Calculated properties

MoSTe, sheet by DFT-PBE (remark: doubtful) -> ionization potential 4.39 eV
BiSbTe3, sheet by SCAN -> ionization potential 5.22 eV
PbSe, sheet by DFT-HSE06 -> ionization potential 4.66 eV
Sn2GeCdO4, sheet by DFT-r2SCAN (remark: doubtful) -> ionization potential 4.59 eV